1. BaSbO3 in C2/m: DFT-HSE06 shortest distance from Sb to its first shell of neighbours 2.006 Å, longest distance from Sb to its first shell of neighbours 2.243 Å